Calculated properties

We ran DFT-r2SCAN on interstitial Ar in β-Ga2O3 [C2/m] (in the lowest form on its migration path) (remark: not checked against measurements) and found that its Ω_rel at q = 0 is 18.7 Å3.
We ran DFT-r2SCAN on the N–vacancy complex (N_O–V_O) in theta-aluminum oxide (lowest-energy structure on the migration pathway) (remark: a rival form or path lies close; not checked against measurements) and found that its relaxation volume in charge state +1 with the Fermi level at the valence band maximum is 3.3 Å3 and its charge-state +1 relaxation volume, Fermi level pinned to the conduction band edge is 10.5 Å3.
We ran DFT-r2SCAN on interstitial N in ordered Hf0.5Zr0.5O2 [Pc] (alloy with ordered site occupancies, energetically preferred defect structure taken separately for each charge) (remark: not checked against measurements) and found that its relaxation volume in charge state -1 with the Fermi level at the valence band maximum is 5.1 Å3, its charge-state -1 relaxation volume, Fermi level pinned to the conduction band edge is 3.0 Å3, its dΔE_f/dε for (001) in-plane biaxial strain (positive in tension), q = -1, ε_F = 0 at the VBM is -40 meV/% and its first derivative of the defect formation energy with respect to tensile strain, [100] uniaxial stress, q = -1, Fermi level pinned at the top of the valence band is -1 meV/%.
When the B–vacancy pair (B_Si–V_Si) in diamond cubic silicon (lowest-energy structure on the migration pathway) is calculated with DFT-r2SCAN (remark: a rival form or path lies close; this method missed its lab check), the relaxation volume in charge state -1 with the Fermi level at the valence band maximum is -20.9 Å3 and the charge-state -1 relaxation volume, Fermi level pinned to the conduction band edge is -18.1 Å3.
When the Ge–Si complex (Ge_Al–Si_Al) in 2H-aluminum nitride (ground-state configuration in each charge state) is calculated with DFT-r2SCAN (remark: not checked against measurements), the Ω_rel at q = 0 is 5.2 Å3, the dE_f/dε for biaxial strain in the (001) plane, tension positive, q = 0 is 45 meV/%, the strain derivative of the defect formation energy for uniaxial stress along [100] (tensile strain positive), charge state 0, minimum over defect orientations is 11 meV/% and the dE_f/dε for uniaxial stress ∥ [100] (ε > 0 in tension, q = 0, max. over orientations) is 27 meV/%.
We ran DFT-HSE06 on interstitial N in InGaZnO4 (IGZO) [P2/m] (cation-ordered structure, lowest-energy configuration along the migration path) (remark: a rival form or path lies close; not checked against measurements) and found that its relaxation volume in charge state +3 with the Fermi level at the valence band maximum is 26.1 Å3 and its charge-state +3 relaxation volume, Fermi level pinned to the conduction band edge is 37.1 Å3.
When C-site F in 4H-silicon carbide (ground-state configuration in each charge state) is calculated with DD-r²SCAN (remark: not checked against measurements), the relaxation volume in charge state +3 with the Fermi level at the valence band maximum is 4.7 Å3, the charge-state +3 relaxation volume, Fermi level pinned to the conduction band edge is 6.1 Å3, the dΔE_f/dε for (001) in-plane biaxial strain (positive in tension), q = +3, ε_F = 0 at the VBM is -226 meV/%, the minimum ∂E_form/∂ε over orientations, uniaxial tension along [100] with lateral relaxation, charge state +3, Fermi level at E_v is -104 meV/% and the maximum strain derivative of the defect formation energy over orientations, uniaxial tension along [100], charge state +3, Fermi level at the VBM is -83 meV/%.
When N-site F in rock-salt titanium nitride is calculated with DFT-PBEsol (remark: not checked against measurements), the defect relaxation volume is 4.3 Å3, the strain derivative of the formation energy under tensile biaxial strain in the (001) plane is -129 meV/% and the formation energy change per unit tensile strain under [100] uniaxial stress is -54 meV/%.
We ran DFT-PBEsol on interstitial Na in baddeleyite-type hafnia (lowest-energy structure on the migration pathway) (remark: a rival form or path lies close; not checked against measurements) and found that its relaxation volume in charge state +1 with the Fermi level at the valence band maximum is 7.9 Å3 and its charge-state +1 relaxation volume, Fermi level pinned to the conduction band edge is 9.4 Å3.
When the Al–O complex (Al_Si–O_i) in β-silicon nitride [P6_3/m] (ground-state configuration in each charge state) is calculated with DFT-r2SCAN (remark: not checked against measurements), the relaxation volume in charge state -1 with the Fermi level at the valence band maximum is 6.7 Å3, the charge-state -1 relaxation volume, Fermi level pinned to the conduction band edge is 4.4 Å3, the dΔE_f/dε for (001) in-plane biaxial strain (positive in tension), q = -1, ε_F = 0 at the VBM is -121 meV/%, the minimum ∂E_form/∂ε over orientations, uniaxial tension along [100] with lateral relaxation, charge state -1, Fermi level at E_v is -86 meV/% and the maximum strain derivative of the defect formation energy over orientations, uniaxial tension along [100], charge state -1, Fermi level at the VBM is -8 meV/%.
When the N–vacancy complex (N_O–V_O) in m-zirconium dioxide (ground-state configuration in each charge state) is calculated with DD-r²SCAN (remark: not checked against measurements), the relaxation volume in charge state +1 with the Fermi level at the valence band maximum is 1.0 Å3, the charge-state +1 relaxation volume, Fermi level pinned to the conduction band edge is 1.3 Å3, the dΔE_f/dε for (001) in-plane biaxial strain (positive in tension), q = +1, ε_F = 0 at the VBM is 26 meV/% and the first derivative of the defect formation energy with respect to tensile strain, [100] uniaxial stress, q = +1, Fermi level pinned at the top of the valence band is 11 meV/%.
We ran DD-r²SCAN on the Ga–H complex (Ga_In–H_i) in cubic indium(III) oxide (ground-state configuration in each charge state) (remark: not checked against measurements) and found that its relaxation volume in charge state +1 with the Fermi level at the valence band maximum is -4.3 Å3, its charge-state +1 relaxation volume, Fermi level pinned to the conduction band edge is 1.4 Å3, its (dE_f/dε_∥)_min over orientations, (001) biaxial strain, tension positive, q = +1, E_F = E_VBM is 26 meV/%, its upper bound over defect orientations of the formation energy change per unit tensile biaxial strain in the (001) plane, charge +1, Fermi level at VBM is 73 meV/%, its minimum ∂E_form/∂ε over orientations, uniaxial tension along [110] with lateral relaxation, charge state +1, Fermi level at E_v is -1 meV/% and its maximum strain derivative of the defect formation energy over orientations, uniaxial tension along [110], charge state +1, Fermi level at the VBM is 42 meV/%.
We ran DFT-r2SCAN on a missing Re atom in Al6Re [Cmcm] and found that its relaxation volume V_rel calculated with a supercell of 224 lattice sites is -6.2 Å3 and its distance from the vacancy to the nearest Al atom is 2.41 Å.
When P-site O in zinc-blende gallium phosphide (ground-state configuration in each charge state) is calculated with DD-r²SCAN (remark: not checked against measurements), the relaxation volume in charge state +1 with the Fermi level at the valence band maximum is -10.2 Å3, the charge-state +1 relaxation volume, Fermi level pinned to the conduction band edge is -13.1 Å3, the dΔE_f/dε for (001) in-plane biaxial strain (positive in tension), q = +1, ε_F = 0 at the VBM is 66 meV/%, the minimum ∂E_form/∂ε over orientations, uniaxial tension along [110] with lateral relaxation, charge state +1, Fermi level at E_v is 0 meV/% and the maximum strain derivative of the defect formation energy over orientations, uniaxial tension along [110], charge state +1, Fermi level at the VBM is 65 meV/%.
We ran DFT-r2SCAN on off-center Cl on W's site in WSi2 [I4/mmm] and found that its relaxation volume V_rel calculated with a supercell of 225 lattice sites is 9.3 Å3, its distance from the point-defect atom to the closest silicon atom is 2.07 Å, its off-center displacement of the Cl defect atom is 0.89 Å and its Bader charge of the Cl defect atom is -1.06 e.
When off-center N_Mo in Al8Mo3 [C2/m] (2a sublattice of Mo, cell setting with β = 101°) is calculated with DFT-r2SCAN (remark: a host atom left its site as it relaxed), the relaxation volume V_rel calculated with a supercell of 220 lattice sites is -1.3 Å3, the distance from the point-defect atom to the closest aluminum atom is 1.92 Å and the off-center displacement of the N defect atom is 1.35 Å.
When a missing As atom in zinc-blende aluminum arsenide (ground-state configuration in each charge state) is calculated with DFT-HSE06 (remark: not checked against measurements), the relaxation volume in charge state +3 with the Fermi level at the valence band maximum is 19.7 Å3, the charge-state +3 relaxation volume, Fermi level pinned to the conduction band edge is 9.4 Å3, the dΔE_f/dε for (001) in-plane biaxial strain (positive in tension), q = +3, ε_F = 0 at the VBM is -97 meV/% and the first derivative of the defect formation energy with respect to tensile strain, [110] uniaxial stress, q = +3, Fermi level pinned at the top of the valence band is -48 meV/%.
We ran DFT-r2SCAN on off-center H on Co's site in CoSi [P213] and found that its relaxation volume V_rel calculated with a supercell of 216 lattice sites is -0.4 Å3, its distance from the point-defect atom to the closest cobalt atom is 1.60 Å, its off-center displacement of the H defect atom is 1.39 Å and its Bader charge of the H defect atom is -0.20 e.
We ran DFT-r2SCAN on B-site Co in zinc-blende boron nitride (ground-state configuration in each charge state) (remark: the spin is unsure; not checked against measurements) and found that its Ω_rel at q = 0 is 8.5 Å3, its min. slope of formation energy vs. (001) biaxial tensile strain across orientational variants of the defect, charge 0 is -412 meV/%, its (dE_f/dε_∥)_max over orientations, (001) biaxial strain, tension positive, q = 0 is -281 meV/%, its strain derivative of the defect formation energy for uniaxial stress along [110] (tensile strain positive), charge state 0, minimum over defect orientations is -207 meV/% and its dE_f/dε for uniaxial stress ∥ [110] (ε > 0 in tension, q = 0, max. over orientations) is -141 meV/%.
We ran DD-r²SCAN on the Al–vacancy complex (Al_Sn–V_O) in cassiterite (tin dioxide) (ground-state configuration in each charge state) (remark: not checked against measurements) and found that its relaxation volume in charge state +2 with the Fermi level at the valence band maximum is -4.7 Å3 and its charge-state +2 relaxation volume, Fermi level pinned to the conduction band edge is 12.5 Å3.
We ran DFT-r2SCAN on Ar on Al's site in Al [Fm-3m] and found that its relaxation volume V_rel calculated with a supercell of 216 lattice sites is 20.2 Å3 and its distance from the point-defect atom to the closest aluminum atom is 2.96 Å.
When Al-site Y in B2 ruthenium aluminide [Pm-3m] is calculated with DFT-PBEsol (remark: not checked against measurements), the defect relaxation volume is 11.4 Å3, the strain derivative of the formation energy under tensile biaxial strain in the (001) plane is -164 meV/% and the formation energy change per unit tensile strain under [100] uniaxial stress is -56 meV/%.
When off-center O_Ni in Ni3Si (trinickel silicide) [Pm-3m] is calculated with DFT-r2SCAN, the relaxation volume V_rel calculated with a supercell of 216 lattice sites is 3.6 Å3, the distance from the point-defect atom to the closest silicon atom is 1.68 Å, the off-center displacement of the O defect atom is 1.07 Å and the Bader charge of the O defect atom is -1.34 e.
When the B–B complex (B_C–B_C) in cubic diamond (carbon) (ground-state configuration in each charge state) is calculated with DFT-HSE06 (remark: the pair may not be bound), the relaxation volume in charge state -2 with the Fermi level at the valence band maximum is 3.8 Å3, the charge-state -2 relaxation volume, Fermi level pinned to the conduction band edge is 2.1 Å3, the dΔE_f/dε for (001) in-plane biaxial strain (positive in tension), q = -2, ε_F = 0 at the VBM is -197 meV/%, the minimum ∂E_form/∂ε over orientations, uniaxial tension along [110] with lateral relaxation, charge state -2, Fermi level at E_v is -99 meV/% and the maximum strain derivative of the defect formation energy over orientations, uniaxial tension along [110], charge state -2, Fermi level at the VBM is -97 meV/%.